Simulation summary

We ran rev-vdW-DF2 on atomic H on Cl-precovered Ir(111) (6.8 Cl/nm²) (lateral cell area: 1.03 nm²) and found that its nearest surface Ir distance from adsorbate H is 1.60 Å.